Within r2SCAN+rVV10, KCuTe2 (P42/ncm) is found to have a bulk modulus of 27 GPa. Within DFT-r2SCAN, beta′-ZnAu is found to have a formation energy of -0.22 eV per atom. In experiments on ZnAu (Pm-3m), the formation enthalpy is -46.1 kJ/mol (298 K). PaLi₃S₄ (P2/c) was studied in r2SCAN+rVV10, where its volume equals 19.1 Å³ per atom. Within HSE06 with spin-orbit coupling where it matters, averaged at 300 K, over all directions, ordered CdSe₀.₅S₀.₅ (P3m1) is found to have a mean hole mass in HSE06 of 0.65 mₑ.